Computed values

monoclinic Bi1 La1 O2 Se1 in P2_1/m, (110) surface plane, 10.3 Å thick film by r2SCAN => surface energy γ 0.6 J/m2
InGa2Al3Sb4P2 in P1 by r2SCAN => formation energy per atom -0.3 eV per atom
monoclinic F8 Ni2 Pt1 in C2/m by PBEsol+DMFT (remark: not the ground state) => largest paramagnetic-state d-shell local moment at long times 1.927 Bohr magnetons, largest instantaneous d-electron local moment 1.947 Bohr magnetons
tetragonal B5 N4 P1 in I-4, (100) surface plane, 9.0 Å thick film by mBEEF => electron affinity 3.7 eV
Zr2Co6B in Fm-3m, neutral Zr vacancy, 36-atom cell by r2SCAN => mean density of states in a window of roughly ±0.4 eV centred on E_F 0.600 states/eV per atom, spin polarization P close to the Fermi level -70.66 %, net spin magnetisation per cell 15.08 Bohr magnetons, largest atomic spin magnetic moment 0.957 Bohr magnetons
tetragonal Ge2 Mn1 Zr1 in P4/nmm, Mo_Mn defect, substituted fraction x = 1/8 by r2SCAN (remark: doubtful) => lattice constant a 3.799 angstrom, unit cell dimension c 9.599 angstrom, ⟨d_NN⟩ (dopant site, 8-fold coordination) 2.628 angstrom
tetragonal Ta4 W5 in I4/mmm by HSE12s => mean density of states in a window of roughly ±0.4 eV centred on E_F 0.603 states/eV per atom
Li3SrNb4O12 in Im-3, neutral Li vacancy, 40-atom cell by PBEsol => mean density of states in a window of roughly ±0.4 eV centred on E_F 0.113 states/eV per atom
tetragonal Ni1 Pt1 Si4 in P4/mmm by RPA@r2SCAN => E_mix (ref. NiSi2 and PtSi2, both Fm-3m) 26.44 meV atom⁻¹
tetragonal Ir5 Sc4 Ti1 in P4/mmm by HSE06 (remark: doubtful) => mean density of states in a window of roughly ±0.2 eV centred on E_F 0.295 states/eV per atom
VAu8 in I4/mmm, (110) surface, 18.5 Å film by r2SCAN (remark: not the ground state) => largest atomic spin magnetic moment 2.631 Bohr magnetons
hexagonal TlBr (thallium monobromide) in P6_3/mmc by HSE06+SOC => theoretical largest spacing between adjacent energy levels near the Fermi level 2.572 eV, theoretical occupied-unoccupied gap 2.572 eV [expt.: TlBr (Pm-3m): band gap 2.7 eV]